Within HSE06 on r²SCAN geometries, an O atom (bonded to 3 In and 1 Ga; to 2 In and 1 Ga without the defect; 3.25 Å from the defect) at an O vacancy (charge +2; the missing O was bonded to 2 In and 1 Ga; nearest metals In at 2.6 Å, In at 2.6 Å, Zn at 2.8 Å, In at 2.9 Å and Ga at 3.1 Å) in amorphous InGaZnO₄ quenched at 270 K/ps (remark: such values missed their lab check; a learned potential made the glass) is found to have a NQCC C_Q for ¹⁷O of 4.38 MHz.